DFT results

When Ni4Ir2In2C [P4/mmm, No. 123] is calculated with r²SCAN, the volume per atom is 12.8 Å³/atom.